DFT results

rhombohedral Al₃In₄PAs₆ (#160), Ti substitutional on In (Ti_{In}) (site 1 of 4), site fraction 1/12 by rMS-RPBEl => theoretical occupied-unoccupied gap 0.000 eV
Sc3PdNi2 (P4/mmm) by r2SCAN+rVV10 => volume 16.2 Å3/atom
TaNbSbO7F (Amm2) by SCAN+rVV10 => formation energy from the elements -2.67 eV per atom
trigonal Pt₃Sn₂S₂Se₈ (#156) by DFT-r2SCAN => average DOS within approximately ±0.4 eV of the Fermi level 0.115 states/eV per atom
monoclinic ordered Hf₀.₅Ti₀.₅SSe (#6), two-dimensional crystal, 2-layer slab by r2SCAN+D3(BJ) => mean NN distance 2.496 Å, vertical distance between the top and bottom atoms 9.153 Å, average spacing between adjacent layers 6.029 Å
monoclinic InNbO₄ (indium niobate) (#13) by revTPSS => theoretical widest gap in the density of states around EF 3.385 eV, theoretical occupied-unoccupied gap 3.385 eV
triclinic In₂AuAgMg₂Te₆ (#1) by DFT-HSE06 => alloy formation enthalpy from the Cm parent compounds MgAgInTe₃ and MgAuInTe₃ 0.848 meV/atom
rhombohedral HgSnCs₂Br₆ (#148) by mBEEF (remark: doubtful) => average electron effective mass 0.19 m₀